According to r²SCAN, C_P substitutional defect at a 30° Shockley partial with P core in cubic GaP [F4̄3m] (Burgers vector 1/6⟨112⟩, line along ⟨110⟩, glide plane (111), core structure: glide set, with its core atoms paired along the line, one defect per 15.4 Å of line) has a distance between C and its closest neighboring atom at the core, charge -1 of 1.99 angstrom, a Löwdin charge on C at the dislocation core in charge state -1 of -0.78 e, a lowest-energy site to core center distance (q = -1) of 4.0 angstrom and an excess Voronoi cell volume in the defect-free core at its preferred segregation site (charge state -1) of -5.2 %.